Simulation summary

intermetallic W₂Pd₃Pt in #25 by r²SCAN => formation enthalpy -0.13 eV atom⁻¹
BaNi(SeO₃)₂ in #62 by r2SCAN+U => net spin moment 0.00 μB/atom
potassium mercury tin selenide K₂HgSnSe₄ in #121 by r2SCAN+rVV10 => compression modulus 26 GPa
lithium thallium lanthanum bromide Li₂TlLaBr₆ in #146 by r2SCAN+rVV10 shifted to the HSE06 gap => RI at 589 nm (polarization ⊥ c) 1.96, nc(589 nm) 1.92
rubidium thallium plutonium fluoride RbTlPuF₆ in #163 by r2SCAN+U => Pu-site μ_spin magnitude (incl. SOC) 3.36 μB, net spin moment μS from a spin-orbit calculation 3.86 μB per formula unit
CsSrPS₄ in #11 by r2SCAN+rVV10 shifted to the HSE06 gap => direct-transition absorption onset at α = 1 × 10⁴ cm⁻¹ 4.11 eV, calculated blueshift of the absorption onset from the bandgap 0.50 eV, direct-transition absorption onset at α = 10 × 10⁴ cm⁻¹ 5.00 eV, 589 nm absorption coefficient due to k-conserving transitions 0.00 per μm, ideal solar cell efficiency for a 0.5 μm thick absorber with direct absorption only 0.0 %
Sc6AlAs2 in P-62m by r²SCAN => cell volume per atom 21.0 A^3/atom
ZrTaNb2 in P4/mmm by r²SCAN => dNN(Ta–Nb) 2.84 angstrom, dNN(Zr–Nb) 3.02 angstrom
intermetallic AgAu₆Zn₂ in #12 by r²SCAN => Fermi-level density of states 0.26 per eV per atom
intermetallic Mo₃Al₈ in #12 by r²SCAN => interband ε2 at 3 eV 20, interband ε2 at 5 eV 18
intermetallic Sr₂Au₆ZnSn in #12 by r²SCAN => reflectance at 450 nm 64 %, reflectance at 550 nm 63 %, reflectance at 633 nm 66 %, reflectance at 650 nm 67 %
intermetallic Y₂Sc₃ in #139 by r²SCAN => real permittivity ε′ at 633 nm -4.2, optical dielectric constant (imaginary part, 633 nm) 13
C₁₂H₁₂Cl₄Cu₂N₆ in #15 by r2SCAN+rVV10 shifted to the HSE06 gap => RI at 589 nm (along b) 1.71, refractive index (589 nm, nearly ⊥ bc plane) 1.94, n (λ = 589 nm, E at 6° to c) 2.08
KScGe₂Cl₈ in #2 by HSE06 => calculated Eg^dir 4.37 eV, bandgap calculated with spin–orbit coupling (SOC) 4.20 eV
praseodymium iron germanide Pr₆Fe₁₃Ge in #140 by r²SCAN => formation enthalpy -0.08 eV atom⁻¹
potassium radium chromium fluoride KRa₂Cr₂F₁₁ in #139 by r2SCAN+U => calculated band gap 4.07 eV